{"formula": "HfSe8Sn2Zr", "case": "free-standing 2D crystal", "xc": "PET-MAD-S 1.6+D3(BJ) (machine-learned potential)", "ΔE_mix vs. isostructural 2D ZrSnSe4 and 2D HfSnSe4 [meV per atom]": -0.723}